crystal	symmetry	case	method	remark	ω_max(Γ) [1/cm]
CdZnSeTe	P3m1, trigonal	-1.5% biaxial strain in the (0001) plane	PET-MAD-S 1.6 (machine-learned potential)	without LO-TO splitting	222
ordered Sn0.125Ge0.125Si0.75	P-42m, tetragonal	-	GFN1-xTB (tight binding)	without LO-TO splitting	445
Al2Tl2SSe3	P3m1	-1% biaxial strain in the (0001) plane	PET-OMat-S (machine-learned potential)	without LO-TO splitting	380
LaBiRuAlO6	R3	at 12 GPa	SevenNet-0 (machine-learned potential)	without LO-TO splitting	744
HfAuLi2	F-43m, cubic	-	DFT-HSE06	without LO-TO splitting	396
Ag2In	Cmcm, orthorhombic	-	DFT-HSE06	without LO-TO splitting	154
AgAuHgSiSeTe3	P1, triclinic	-	DFT-r2SCAN	without LO-TO splitting	403
VSbO5	C2/c, monoclinic	-	DFT-r2SCAN	without LO-TO splitting	961
BaCaMgTe3	Cmcm	+3% biaxial strain in the (100) plane	DFT-PBEsol	without LO-TO splitting	275
TaAl3	Pm-3m, cubic	-	HSE12	without LO-TO splitting	343
ordered PbS0.4Se0.6	R3m, rhombohedral	-	DFT-r2SCAN	without LO-TO splitting	252
Ir5Pt	Cmmm	+1% biaxial strain in the (001) plane	DFT-r2SCAN	without LO-TO splitting	194
Mg2SSe	P-4m2	+1% biaxial strain in the (100) plane	DFT-r2SCAN	without LO-TO splitting	332
Li2CaOSe	P4/mmm, tetragonal	-	DFT-PBEsol	without LO-TO splitting	413
Ga4BSb5	Imm2, orthorhombic	-	DFT-r2SCAN	without LO-TO splitting	528
Al5As2P3	R3m	+1.5% biaxial strain in the (0001) plane	DFT-r2SCAN	without LO-TO splitting	457